DFT results

Ba4Sb2O9 in P63/m was studied in HSE06, where its calculated minimum direct band gap equals 5.00 eV, its calculated band gap including spin-orbit coupling equals 4.92 eV and its calculated lowest direct energy gap with spin–orbit effects equals 5.01 eV.

tetragonal BaCrS2 in P4/nmm, #129 was studied in GW (G0W0@HSE06), where its calculated minimum direct band gap equals 1.47 eV, its calculated band gap including spin-orbit coupling equals 1.41 eV, its Z_VBM equals 0.76 and its Z factor at the conduction band edge equals 0.74.

Within r2SCAN, monoclinic Li2Tl2PuS4 in C2/m, #12 is found to have a calculated minimum direct band gap of 0.78 eV and a calculated band gap including spin-orbit coupling of 0.29 eV.

cubic ordered Cs0.25Li0.75SrCl3 in Im-3, #204 was studied in HSE06, where its calculated minimum direct band gap equals 6.72 eV and its calculated band gap including spin-orbit coupling equals 6.59 eV.